Crystal; Space group; Theory; Density of electronic states g(E) within roughly 0.2 eV on either side of the Fermi level [states/eV per atom]
ScRuRh2B; P4/mmm; OFR2; 0.503